Simulation summary

Q: What does DFT (r2SCAN) give for LiEuSn [#187]?
A: The ΔH$_f$ is -0.65 eV/atom.

Task: estimate the an optimally tuned hybrid (PBE-based, with a spin-orbit correction) result for HgBeSe$_2$ [#122].
Answer: calculated lowest direct band gap minus fundamental band gap from the optimally tuned hybrid 0.00 eV

Task: estimate the DFT (r2SCAN) result for AgZnMn4Se8 [F-43m].
Answer: ΔH$_f$ -0.68 eV/atom

Q: What does DD-r2SCANH give for B$_2$CS [#122]?
A: The DD-r²SCANH E$_g$(min. direct) − E$_g$(fundamental) is 0.00 eV.

Q: What does hybrid DFT (HSE06) give for Pr$_3$ScO$_6$ [#148]?
A: The ΔH$_f$ is -3.48 eV/atom.

Q: What does r2SCAN+U give for Cu$_2$CoSiO$_5$ [#15]?
A: The ΔH$_f$ is -1.46 eV/atom.

Task: estimate the PBEsol, harmonic result for ordered GaSb$_{0.25}$As$_{0.75}$ [#215] (element: Sb).
Answer: single-axis r.m.s. vibration amplitude of antimony at 298 K calculated with the PBEsol functional 0.0939 Å

Task: estimate the r2SCAN, from the Fermi surface result for ZrS [#129].
Answer: average plasma frequency 5.89 eV